H2O adsorbed on a full inhibitor layer of butylphosphonic acid (bound by BuPO3H2 + OH* → PC4H10O3* + H2O; 4.5 per nm²) on hydroxylated monoclinic ZrO2(-111), with 4.5 bridging OH per nm² (1.33 nm² cell) was studied in HSE06-D3(BJ)//r²SCAN+rVV10 (remark: r2SCAN+rVV10 missed its lab check on layers' densities and losses; the reference surface relaxed to a lower form), where its adsorption energy of the intact molecule, negative when bound equals -0.35 eV.
WCl5 adsorbed on a full inhibitor layer of butanethiol (bound by BuSH → C4H9* + S* + ½ H2; 2.7 per nm²) on clean (110) surface of tungsten (in-plane cell area 1.48 nm²) was studied in optB88-vdW//r²SCAN+rVV10 (remark: not checked against measurements; it binds more strongly between the inhibitors; the adsorbed precursor is ionized, so this holds only at about one per cell), where its adsorption energy of the intact molecule, negative when bound equals -1.53 eV.
Tricarbonyl(1,3-cyclohexadiene)ruthenium adsorbed on a full inhibitor layer of butanethiol (bound by BuSH → C4H9S* + ½ H2; 5.7 per nm²), less one molecule per cell, on clean (0001) surface of ruthenium (in-plane cell area 1.57 nm²) was studied in optB88-vdW//r²SCAN+rVV10 (remark: not checked against measurements), where its adsorption energy of the intact molecule, negative when bound equals -0.66 eV.
Tetrakis(tert-butoxo)hafnium adsorbed on a full inhibitor layer of acetylacetone (enol) (bound by Hacac + NH2* → C5H7O2* + NH3; 3.4 per nm²) on amorphous Si$_3$N$_4$ surface with 4.3 NH$_2$ nm⁻² and 4.3 NH nm⁻² (in-plane cell area 1.16 nm²) was studied in ωB97M-V//r²SCAN+rVV10 (remark: not checked against measurements; crowded by its periodic images; one patch of a glass that a learned potential made; the slab has a lower form), where its adsorption energy of the intact molecule, negative when bound equals -1.16 eV.
Tricarbonyl(trimethylenemethane)ruthenium adsorbed on a full inhibitor layer of HCOOH (bound by HCOOH + OH* → CHO2* + H2O; 4.1 per nm²), less one molecule per cell, on amorphous SiO$_2$ with 4.1 OH/nm² (in-plane cell area 1.45 nm²) was studied in ωB97M-V//r²SCAN+rVV10 (remark: not checked against measurements; one patch of a glass that a learned potential made; the slab has a lower form), where its adsorption energy of the intact molecule, negative when bound equals -0.63 eV.
H2 adsorbed on a full inhibitor layer of acetylacetone (enol) (bound by Hacac + OH* → C5H7O2* + H2O; 3.3 per nm²) on amorphous HfO$_2$ with 6.7 OH/nm² (in-plane cell area 1.19 nm²) was studied in optB88-vdW//r²SCAN+rVV10 (remark: r2SCAN+rVV10 missed its lab check on layers' densities and losses; one patch of a glass that a learned potential made), where its adsorption energy of the intact molecule, negative when bound equals -0.17 eV.
Within r²SCAN+rVV10, bis(cyclopentadienyl)dihydridomolybdenum adsorbed on a full inhibitor layer of aniline (bound by aniline → C6H6N* + ½ H2; 2.6 per nm²), less one molecule per cell, on bare Mo(110) (1.54 nm² cell) (remark: not checked against measurements) is found to have an adsorption energy of the intact molecule, negative when bound of -2.22 eV.
Within r²SCAN+rVV10, H2 adsorbed on amorphous WO3 with 4.1 OH per nm² (a model of tungsten's native oxide), carrying the product of O-H* + Ru(EtCp)2 → O-Ru(EtCp)* + EtCpH (in-plane cell area 1.46 nm²) (remark: not checked against measurements; one patch of a glass that a learned potential made) is found to have an adsorption energy of the intact molecule, negative when bound of -0.44 eV.